* Sc2Zn2In (P4/mbm), (201) surface: r2SCAN vacuum work function 3.93 eV
* melilite-type ZnSr2Si2O7: r²SCAN+rVV10 volume per atom 13.6 Å^3/atom
* CuHg2AlSe4 (Pmn21): the study of doping limits (r²SCAN, against HSE06's band edges) E_C − E_F at the n-type doping limit -0.09 eV, p-type Fermi level limit above E_v 0.30 eV, lower of the two doping limits, each measured into the gap from its band edge -0.09 eV
* monoclinic Cu2GeS3 (Cc), interstitial Zn: the study of a defect (r²SCAN, against HSE06's band edges) defect formation energy for a midgap Fermi level, minimized over the allowed atomic chemical potentials 2.45 eV, midgap interstitial formation energy E_form relative to the elemental phase 1.08 eV